DFT results

crystal  symmetry  case  functional  total magnetic moment of the cell with one extra Na atom relative to the pristine cell [μB]
In2Al4O9  P-3c1  interstitial Na  r²SCAN  0.00